Calculated properties

Formula; Symmetry; Case; Method; Mean distance from Lu to its 8 nearest neighbours [Å]
YLuNb2O8; P-1; 2 + 2 superlattice; HSE; 2.334